[r2SCAN with spin–orbit coupling] Ca5Te4Se [Immm]: ratio of a-axis electrical conductivity to relaxation time at 900 K without doping = 0.00022 ×10¹⁸ per Ω m s, intrinsic electrical conductivity in the b direction divided by the relaxation time at 900 K = 0.00021 ×10¹⁸ per Ω m s, undoped conductivity σ along lattice vector c divided by scattering time τ at 900 K = 0.00017 ×10¹⁸ per Ω m s
[r2SCAN+rVV10] HgAl2Te4 [I-4], at 300 K: third- to second-order force ratio F3/F2 in percent at classical thermal displacements = 20, percentage contribution of four-phonon processes to the scattering of heat-carrying phonons = 14, percentage contribution of tunneling to thermal conductivity = 2
[HSE06 with spin–orbit coupling] Ba3Bi2O6 [I4/mmm], conduction-band electrons: maximum power factor divided by relaxation time at room temperature = 19 ×10¹⁰ W/(m K² s), maximum power factor divided by relaxation time at 600 K = 29 ×10¹⁰ W/(m K² s), maximum power factor divided by relaxation time at 900 K = 35 ×10¹⁰ W/(m K² s)
[r2SCAN] YPtGe [Pnma]: Y RMS displacement per axis at 0 K = 0.039 Å, Pt RMS displacement per axis at 0 K = 0.032 Å, Ge RMS displacement per axis at 0 K = 0.040 Å
[r2SCAN] FePd5 [P-62m]: percentage change in lattice constant a for a volume change of 1% = 0.33, % change in c per 1% change in cell volume = 0.33
[r2SCAN] Sr6ScAl(BO3)6 [R-3]: F_vib including zero-point energy at 50 K = 91 meV per atom, F_vib including zero-point energy at 100 K = 89 meV per atom, F_vib including zero-point energy at 200 K = 81 meV per atom, F_vib including zero-point energy at 298 K = 67 meV per atom, F_vib including zero-point energy at 600 K = -9 meV per atom, F_vib including zero-point energy at 1000 K = -162 meV per atom
[r2SCAN+rVV10] C3H5NS2 [P-1]: ω_max = 3250 cm^-1, maximum longitudinal phonon frequency at the Gamma point = 3250 cm^-1, average phonon frequency = 1094 cm^-1, equivalent Debye temperature for the first phonon frequency moment = 2099 K, maximum phonon gap width Δω_max = 1445 cm^-1, zero-point energy (ZPE) = 203.5 meV per atom
[HSE06 with spin–orbit coupling] PdSe2O5 [C2/c], free holes: thermoelectric power (TEP) at room temperature with doping of 1e+18 per cubic centimetre = 721 μV/K, thermoelectric power (TEP) at room temperature with doping of 1e+19 per cubic centimetre = 523 μV/K, thermoelectric power (TEP) at room temperature with doping of 1e+20 per cubic centimetre = 325 μV/K, thermoelectric power (TEP) at room temperature with doping of 1e+21 per cubic centimetre = 128 μV/K